Computed values

When La2ICl5 (Pm) is calculated with r2SCAN+rVV10 shifted to the HSE06 gap, the refractive index at 589 nm for light polarized at 4° to a is 1.99, the refractive index at 589 nm approximately along c* is 2.03 and the refractive index along the b axis at 589 nm is 2.04.